Calculated properties

Ge3MoSi3W2(010) surface in Cm, #8, 9.3 Å thick film | DFT-PBE | work function 4.39 eV
Ge2MoNbSi2 in Pm, #6, In replacing Ge (In_Ge) (next to 1 Ge, 4 Mo, 1 Nb and 4 Si), 25% In doping | AM05 | DOS within ~0.4 eV of EF 0.500 states/eV per atom
BGaP2(11-20) surface in R3m, #160, 7.1 Å thick film | DFT (LDA) | calculated lowest direct band-gap energy E_dir 1.003 eV
Na2S (sodium monosulfide) in Fm-3m, #225, (110) surface plane, 6.8 Å thick film | PBE+D3(BJ) (remark: doubtful: it includes the strain energy of another functional's geometry) | specific surface energy 0.62 J/m^2
La2LuO6Sc in Pm, #6 | DFT-PBEsol | ρ 6.172 g/cm3 | ⟨dNN⟩ 2.128 angstrom | lattice parameter a 6.225 angstrom | lattice constant b 4.010 angstrom | lattice parameter c 6.621 angstrom | conventional-cell β 104.8 degrees
CdSnSi2O6 in C2/c, neutral Sn-on-Cd antisite, 40-atom cell | DFT-r2SCAN | avg. 1NN radial relaxation around the defect (+ outward, − inward) 0.170 angstrom | maximum displacement of a host atom from its unrelaxed position 0.464 angstrom
Al5Ga(100) surface in C2/m, #12, 6.0 Å thick film | DFT-PBEsol | ⟨dNN⟩ 2.799 angstrom | film thickness measured between the outermost atomic centers 4.205 angstrom | minimum atomic pair distance r_min 2.795 angstrom
GdInN2(11-20) surface in R-3m, #166, 5.2 Å thick film | HSE06+D3(BJ) | largest on-site spin moment 6.880 μ_B